GaCuTa (space group I4/mmm, no. 139) by r²SCAN -> atomic volume 14.6 A^3/atom
K6O3Cl (space group P21/m, no. 11) by r2SCAN+rVV10 -> formation energy -1.37 eV/atom
CuPt5Mg6 (space group P2/m, no. 10) by r²SCAN -> interband imaginary permittivity ε″ at 3 eV 8.8, interband imaginary permittivity ε″ at 5 eV 4.8
G-phase Co16Ta6Si7 by r²SCAN -> Ta 5d projected DOS at the Fermi level (states/eV per Ta atom) 0.70, Co 3d projected DOS at the Fermi level (states/eV per Co atom) 0.79, Si 3p projected DOS at the Fermi level (states/eV per Si atom) 0.21